DFT results

[r2SCAN] WIrRhAl (I4/mmm): speed of sound (shear waves, polycrystal) = 3.357 km s⁻¹, elastic Debye temperature θ_D = 460.3 K
[r2SCAN] ScZnGaO₄ (Imma), Mg-for-Ga substitution, substituted fraction x = 1/4: a-axis lattice constant = 5.960 angstrom, b lattice parameter = 6.134 angstrom, unit cell dimension c = 8.525 angstrom, average bond length at the dopant site (6 nearest neighbors) = 2.087 angstrom, relative change in volume per atom = 0.319 %
[mBEEF] TiRh (Cmcm): DOS near E_F (about ±0.2 eV) = 0.546 states/eV per atom
[HSEsol] (1 0 0) Pt₈Al surface (I4/mmm), slab thickness = 4.1 Å: DOS near E_F (about ±0.2 eV) = 0.845 states/eV per atom
[rev-vdW-DF2] MgSc₂Br₆ (C2/m), neutral Sc vacancy, supercell size: 27 atoms, reference: pure elements (remark: doubtful: it includes the strain energy of another functional's geometry): formation enthalpy = 0.5 eV
[PBEsol] CaMgGa₂ (Fm3̄m): wavenumber of the lowest-lying optical phonon at the Brillouin zone centre (negative if imaginary) = 98.99 cm-1
[HSE06] MgPtIn (I4mm): calculated band gap = 0.0 eV
[OFR2] CrAu₆In (P4/mmm), neutral Au-on-In antisite, 32-atom supercell (remark: not the ground state): DOS near E_F (about ±0.4 eV) = 0.393 states/eV per atom, spin polarisation near the Fermi level = 3.91 %, M_tot per cell = 16.78 Bohr magnetons, largest local magnetic moment (spin contribution) = 3.813 Bohr magnetons
[sX-LDA] (112̄0) InAu₂Sb surface (P6̄m2), slab thickness = 4.3 Å: vacuum work function = 4.6 eV
[HSE06] Ag2InNiF8 (P2/m): DOS near E_F (about ±0.4 eV) = 0.115 states/eV per atom, spin polarisation near the Fermi level = 99.72 %, largest local magnetic moment (spin contribution) = 1.644 Bohr magnetons
[r2SCAN+SOC] (101̄1) HfCu₂ surface (P6/mmm), slab thickness = 11.2 Å: DOS near E_F (about ±0.2 eV) = 0.639 states/eV per atom
[SG4] Cu₂Sn₃, (0001)-oriented slab, with a thickness of about 8 Å: DOS near E_F (about ±0.2 eV) = 0.623 states/eV per atom
[SevenNet-l3i5 (machine-learned potential)] Ga7AlN5P3 (P3m1), O substituting for N (site 5 of 5), 1 in 15: substitution energy = -1.7 eV
[SevenNet-l3i5 (machine-learned potential)] Sc4Pd2AgIn (R-3m): formation enthalpy = -0.6 eV/atom
[PBEsol] GeAl₂O₄ (Ama2), neutral O vacancy (site 3 of 3), supercell size: 42 atoms, reference: pure elements: formation enthalpy = 5.9 eV
[HISS] Ti4AuIn3 (P4/mmm), (110) surface, 10.4 Å film: DOS near E_F (about ±0.2 eV) = 0.622 states/eV per atom
[HSE06] Cr3C2 (Cmcm), (110) surface, 8.0 Å film: calculated band gap = 0.0 eV [measured: bulk Cr3C2 (Pnma): band gap 0 eV (metallic, no gap)]
[r2SCAN] Nb₄Al₃ (Cmmm): a-axis lattice constant = 5.188 angstrom, b lattice parameter = 8.980 angstrom, unit cell dimension c = 5.033 angstrom
[PBEsol] Sr₃HfFe₂O₉ (P3̄m1), Ru-for-Fe substitution, substituted fraction x = 1/6 (remark: doubtful: the cells may differ in a second way, such as a distortion that only some of them made, so their differences needn't come from the stated change): largest local magnetic moment (spin contribution) = 3.034 Bohr magnetons
[TM] parkerite-type Ni₃Bi₂Se₂: DOS near E_F (about ±0.4 eV) = 0.359 states/eV per atom
[HSE06] Ni3Ti-type TiPd₃: calculated band gap = 0.0 eV
[HSE06] Rh2O3(II)-type aluminum oxide, Ge-for-Al substitution, substituted fraction x = 1/16: a-axis lattice constant = 7.032 angstrom, b lattice parameter = 4.813 angstrom, unit cell dimension c = 4.970 angstrom, average bond length at the dopant site (6 nearest neighbors) = 2.054 angstrom, relative change in volume per atom = 1.654 %
[PBEsol] Ba₄ZnAl (P4/mmm), neutral Zn vacancy, 24-atom supercell: DOS near E_F (about ±0.4 eV) = 1.043 states/eV per atom
[HSE06] W3B2 (P4/mbm), (101) surface, 9.7 Å film: vacuum work function = 4.2 eV
[HSE06] (1 0 0) CaTl₂Br₄ surface (C2/m), slab thickness = 12.2 Å: CBM depth below vacuum = 2.5 eV
[PBEsol+DMFT] (1 0 0) TiVAs surface (P4/nmm), slab thickness = 5.3 Å: largest paramagnetic-state d-shell local moment at long times = 0.746 Bohr magnetons, maximum instantaneous local moment of a d shell = 2.118 Bohr magnetons, quasiparticle mass enhancement factor m*/m_b = 1.439
[r2SCAN] HfTaAu (P4/nmm), (100) surface, 10.3 Å film: mean distance to the closest neighbouring atom = 2.780 angstrom, distance between the top and bottom atomic planes of the slab = 8.618 angstrom, minimum nearest-neighbour distance = 2.724 angstrom
[PBEsol] NbWMn₄ (F4̄3m), Ti-for-W substitution, substituted fraction x = 1/4: substitution energy = -0.5 eV
[r2SCAN] SrSnS₂ (P2₁/m): formation enthalpy = -1.4 eV/atom
[r2SCAN] LaYOs₄ (F4̄3m): DOS near E_F (about ±0.4 eV) = 1.028 states/eV per atom
[PET-OMat-S+D3(BJ) (machine-learned potential)] In4GaP4Sb (Imm2): V/N = 26 Å³/atom
[PBEsol] Co₃NiAg₂Al₁₅ (Cm): V/N = 15 Å³/atom